Calculated properties

PBEsol gives F diffusion along the coincidence interface of Cu(111) with bcc Ta(110) (14:10 surface unit cells, twist angle 10.2°, in-plane strain in Ta of 3.1% and -2.7%) (remark: the same calculation in r2SCAN missed its lab check; an idealized interface) a migration barrier of the pair of substitutional F and a vacancy on Cu sites (along [-101]) of 1.58 eV, a migration barrier of the pair of substitutional F and a vacancy on Cu sites (along [1-21]) of 1.58 eV, a migration barrier of the interstitial F (along [-101]) of 1.39 eV and a migration barrier of the interstitial F (along [1-21]) of 1.39 eV.